First-principles data

r²SCAN+U run on Pb2Mn(HF2)F8 in P-1, No. 2 finished: magnetic moment = 0.00 μB/atom
r²SCAN run on Ag4TeS in Imma, No. 74 finished: theoretical band gap = 0.00 eV
r²SCAN run on W2NiIr9 in P4/mmm finished: mean Bader charge (W) = 1.38 e, mean Bader charge (Ni) = 0.39 e, mean Bader charge (Ir) = -0.35 e
r²SCAN run on Mn2Al5 in C2/m, No. 12 finished: mean spins with what they induce (Mn) = 2.77 μB
r²SCAN run on Ba2RhSn2 in C2/m, No. 12 finished: states at Fermi level with spin-orbit coupling = 0.50 per eV per atom
r²SCAN run on HgAuO2 in P-1, No. 2 finished: electron density of states mass = 0.91 m_e, effective density of conduction states at 300 K = 2.2e+19 per cm³, distance to the next conduction band = 1.54 eV, hole mass = 1.1 m_e, hole density of states mass = 1.7 m_e, effective density of valence states at 300 K = 5.4e+19 per cm³
r²SCAN run on Y2MgAg3 in P-3m1, No. 164 finished: permittivity at 633 nm (ε1) = -6.1, permittivity at 633 nm (ε2) = 8.6
r²SCAN run on Sr3Au4In2 in C2/m, No. 12 finished: interband ε2 (3 eV) = 7.2, interband ε2 (5 eV) = 5.4
r²SCAN+rVV10 run on Tl2ReBr2F4 in C2/m, No. 12 finished: theoretical band gap = 1.89 eV
r²SCAN run on LaPd2Au in R-3m, No. 166 finished: absorption of a small sphere in water (400 to 700 nm) = 18 μm²/μm³, absorption of a small sphere in water (700 to 1350 nm) = 6.8 μm²/μm³
r²SCAN+rVV10 run on Ag4ICl8 in C2/m, No. 12 finished: mean Bader charge (Ag) = 0.68 e, mean Bader charge (I) = 1.07 e, mean Bader charge (Cl) = -0.48 e
r²SCAN run on ZrTiCo in P4/nmm finished: interband ε2 (0.5 eV) = 28, interband ε2 (0.75 eV) = 21, interband ε2 (1 eV) = 19, interband ε2 (1.25 eV) = 21, interband ε2 (1.5 eV) = 24, interband ε2 (2 eV) = 26